Calculated properties

crystal; symmetry; theory; calculated minimum direct band gap [eV]
In2AuLiSe4; I-4; PBEsol; 0.289